First-principles data

According to DFT (PBEsol), the In1 N3 Sc1 Y1 (1 0 0) surface [P4/nmm] (5.0 Å slab) has an electron work function of 3.8 eV. At the r2SCAN+SOC level, Cu1 Pt1 Zr4 [I422] shows an average DOS within approximately ±0.2 eV of the Fermi level of 1.024 states/eV per atom. At the HSE12 level, the Ga1 La1 O4 Sr1 (1 0 0) surface [I4mm] (7.7 Å slab) shows an E_vac − E_CBM of 1.3 eV. According to TASK, the Ag1 Au1 Ba1 Ge2 (1 0 0) surface [I-4m2] (6.9 Å slab) has an average DOS within approximately ±0.2 eV of the Fermi level of 0.428 states/eV per atom. According to r2SCAN meta-GGA, C4 Si3 Ta1 [Amm2] has an average DOS within approximately ±0.4 eV of the Fermi level of 0.252 states/eV per atom. At the r2SCAN meta-GGA level, a neutral native gallium interstitial in As3 Ga2 In1 [P1] (36-atom simulation cell) shows a max. displacement of host atoms of 0.135 Å. According to r2SCAN meta-GGA, Mn2 S4 V1 [C2/m] has an E_form of -1.1 eV per atom. At the HSE06 hybrid DFT level, the (10-10) surface of Sc4Ru3Ga [R-3m] (6.5 Å film) (remark: doubtful: it includes the strain energy of another functional's geometry) shows a specific surface energy of 2.1 J/m2. At the rev-vdW-DF2 level, Sb substituting for Se (site 3 of 4) in HfZr2TaSe8 [P2/m] (1 in 16) (remark: doubtful) shows a substitution energy E_sub of 1.7 eV. At the DFT (PBEsol) level, Ag substituting for Cu (site 1 of 4) in Ni3Cu4 [R3m] (6.25% Ag) shows an average DOS within approximately ±0.4 eV of the Fermi level of 0.942 states/eV per atom, a spin polarization near EF of -24.28 %, a net spin magnetisation per cell of 2.878 μB and a largest single-site spin moment (m_max) of 0.439 μB. According to OFR2, UCo4B [P6/mmm] (remark: doubtful) has an average DOS within approximately ±0.4 eV of the Fermi level of 1.037 states/eV per atom, a spin polarization near EF of -37.91 % and a largest single-site spin moment (m_max) of 1.744 μB. At the HSE06+D3 level, Al1 Cl1 S1 [P3m1] shows a shear modulus (VRH average) of 12.06 GPa, an E_Hill of 30.76 GPa, an elastic stiffness c11 of 89.78 GPa, an elastic stiffness c12 of 26.40 GPa, an elastic stiffness c13 of 3.77 GPa and an elastic stiffness c33 of 19.56 GPa.